MgAg$_{2}$GeS$_{4}$ [I-4, No. 82]
functional: hybrid DFT (HSE06)
computed largest energy gap near the Fermi level: 2.453 eV
computed ε(lowest unoccupied) − ε(highest occupied): 2.453 eV

CdHg$_{2}$S$_{3}$ [Cc, No. 9]
functional: DFT (r2SCAN)
mean S–neighbor distance (4 nearest neighbors): 2.563 Å

KO3I [P21/m]
functional: DFT (PBEsol)
ρ: 3.764 g/cm^3
lattice constant a: 4.306 Å
lattice constant b: 6.375 Å
lattice parameter β (conventional cell): 106.9 degrees
lab value: density 3.89 g/cm³ (monoclinic)

HfZrTa$_{2}$W$_{4}$C$_{8}$ [P-1, No. 2]
functional: DFT (r2SCAN)
ρ: 13.66 g/cm^3
mean NN distance: 2.178 Å
lattice constant a: 5.439 Å
lattice constant b: 6.288 Å
c: 6.339 Å
mean Hf–neighbor distance (6 nearest neighbors): 2.267 Å

Y2RhGa6 [P-3]
functional: hybrid DFT (HSE06)
DOS within ~0.4 eV of E$_{F}$: 0.449 states/eV per atom

SnPt$_{2}$SSe$_{5}$ [P3m1, No. 156], point defect V$_{Pt}^{0}$ (next to 3 S and 3 Se), 36-atom cell, μ$_{i}$ = μ$_{i}$(pure element)
functional: r2SCAN+rVV10
remark: doubtful: it includes the strain energy of another functional's geometry
E$_{f}$: 4.48 eV

α-Ta2C [P-3m1], La substituting for Ta, 1 in 18
functional: DFT (PBEsol)
DOS within ~0.4 eV of E$_{F}$: 0.438 states/eV per atom

(110) TiTaNbIr surface [F-43m, No. 216], slab thickness = 8.9 Å
functional: DFT-LDA
DOS within ~0.2 eV of E$_{F}$: 1.117 states/eV per atom

Ba$_{2}$TiRuO$_{6}$ [I4/mmm, No. 139], point defect Ti$_{Ba}^{0}$, 30-atom supercell
functional: DFT (PBEsol)
DOS within ~0.4 eV of E$_{F}$: 0.319 states/eV per atom
spin polarisation in the vicinity of the Fermi level: -44.39 %
M$_{tot}$ per cell: 3.984 Bohr magnetons
maximum spin magnetic moment on a single atom: 0.971 Bohr magnetons

Zr$_{3}$NbC$_{2}$N$_{2}$ [R-3m, No. 166]
functional: optB86b-vdW
DOS within ~0.4 eV of E$_{F}$: 0.317 states/eV per atom

(001) Pt$_{6}$Ni$_{5}$P surface [Immm, No. 71], slab thickness = 11.5 Å
functional: DFT (r2SCAN)
DOS within ~0.2 eV of E$_{F}$: 0.975 states/eV per atom
spin polarisation in the vicinity of the Fermi level: -53.78 %
maximum spin magnetic moment on a single atom: 1.059 Bohr magnetons

(100) La$_{3}$Cu surface [Imm2, No. 44], slab thickness = 3.6 Å
functional: HISS
vacuum work function: 2.89 eV

ZrTaNb$_{4}$W$_{2}$S$_{16}$ [Amm2, No. 38]
functional: TASK
DOS within ~0.4 eV of E$_{F}$: 0.405 states/eV per atom

Nb$_{2}$Mo$_{6}$CN$_{7}$ [P3m1, No. 156]
functional: mBEEF
DOS within ~0.4 eV of E$_{F}$: 0.312 states/eV per atom

PtPdCuSn [I-4m2, No. 119], point defect Ag$_{Pt}$, 1/8 substitution
functional: hybrid DFT (HSE06)
DOS within ~0.4 eV of E$_{F}$: 0.310 states/eV per atom

(10-10) Sc$_{3}$RhAl$_{3}$Sn$_{2}$ surface [P-62m, No. 189], slab thickness = 18.0 Å
functional: HISS
vacuum work function: 3.84 eV

KRuO3 [R-3m]
functional: PET-OMat-S (machine-learned potential)
single-crystal elastic constant C44: 14.74 GPa
isotropic Poisson ratio (VRH): 0.305
isotropic aggregate V$_{P}$: 4.827 km s⁻¹
transverse elastic wave velocity in the polycrystal: 2.555 km s⁻¹
θ$_{D}$ from elastic constants: 345.9 K

Mg$_{10}$LaPd$_{2}$ [P-1, No. 2], point defect V$_{Mg}^{0}$ (10-fold site), 26-atom supercell
functional: DFT (r2SCAN)
average outward breathing displacement of the defect's nearest neighbours: -0.040 Å
largest displacement of a host atom: 0.181 Å

HfZrC$_{2}$ [P-3m1, No. 164]
functional: vdW-DF-cx
DOS within ~0.4 eV of E$_{F}$: 0.155 states/eV per atom

NaSr$_{3}$TaO$_{6}$ [R-3c, No. 167], point defect V$_{Na}^{0}$, 44-atom cell, μ$_{i}$ = μ$_{i}$(pure element)
functional: MACE-MPA-0 (machine-learned potential)
E$_{f}$: 0.90 eV

Y2RhGa3 [P63/mmc], (10-10) surface, 9.4 Å film
functional: PET-OMAD-S (machine-learned potential)
surface energy γ: 1.10 J m-2

Ba2SrReO6 [R-3]
functional: r2SCAN+rVV10
maximum spin magnetic moment on a single atom: 0.525 Bohr magnetons

Sn$_{5}$Si$_{3}$C$_{4}$Ge$_{4}$ [Cm, No. 8]
functional: MS2
remark: doubtful: it includes the strain energy of another functional's geometry
mixing enthalpy with respect to Pmc21 Si$_{2}$CGe and Pmc21 Sn$_{2}$CGe: -39.39 meV atom⁻¹

Ti$_{2}$V$_{2}$GeSi [P4mm, No. 99], point defect W$_{V}$, 1/8 substitution
functional: hybrid DFT (HSE06)
DOS within ~0.4 eV of E$_{F}$: 0.400 states/eV per atom